Computed values

formula, space group, functional, formation energy [eV/atom]
FeCoPtNi, P2/m, LDA, -0.02